Computed values

r²SCAN+rVV10 run on P4mm KNbO3(001) slab between two SrO-terminated SrIrO3(001) electrodes held at the same potential, 17 cation planes thick, ending in NbO2, cubic perovskite SrIrO3 strained to fit the film, abrupt single-domain model, at the interface that the polarization points toward (remark: not checked against measurements) finished: Nb(film)–O(electrode) contacts per unit interface area = 6.3 per nm², shortest Nb(film)–O(electrode) distance = 1.91 Å, ⟨d⟩ of Nb(film)–O(electrode) contacts = 1.91 Å, O(film)–Sr(electrode) contacts per unit interface area = 25.4 per nm², shortest O(film)–Sr(electrode) distance = 2.91 Å, ⟨d⟩ of O(film)–Sr(electrode) contacts = 2.91 Å